Calculations on the gas-phase reaction BMe3(NCMe) → BMe3 + MeCN (NCMe: acetonitrile) with PBE0-D3(BJ) yield a B-N distance to the leaving ligand in the reactant of 1.594 Å, a total Wiberg-Mayer bond order to the leaving ligand of 0.73, a relaxed force constant of the bond that breaks of 132 N/m, a Bader charge on the leaving ligand in the reactant of -0.03 e and an electronic dissociation energy to unrelaxed fragments of 104 kJ/mol.

With PBE0-D3(BJ), we obtain for the gas-phase reaction BF3(NH2Me) → BF3 + MeNH2 a B-N distance to the leaving ligand in the reactant of 1.655 Å, a total Wiberg-Mayer bond order to the leaving ligand of 0.61, a relaxed force constant of the bond that breaks of 167 N/m, a Bader charge on the leaving ligand in the reactant of 0.12 e and an electronic dissociation energy to unrelaxed fragments of 227 kJ/mol.

With PBE0-D3(BJ), we obtain for the gas-phase reaction BH2(NEtMe) → BH2 + NEtMe a B-N distance to the leaving ligand in the reactant of 1.384 Å, a total Wiberg-Mayer bond order to the leaving ligand of 1.46, a relaxed force constant of the bond that breaks of 691 N/m, a Bader charge on the leaving ligand in the reactant of -0.69 e and an electronic dissociation energy to unrelaxed fragments of 575 kJ/mol.

Calculations on the gas-phase reaction BCl3(NH2Me) → BCl3 + MeNH2 with PBE0-D3(BJ) yield a B-N distance to the leaving ligand in the reactant of 1.612 Å, a total Wiberg-Mayer bond order to the leaving ligand of 0.72, a relaxed force constant of the bond that breaks of 222 N/m, a Bader charge on the leaving ligand in the reactant of 0.09 e and an electronic dissociation energy to unrelaxed fragments of 249 kJ/mol.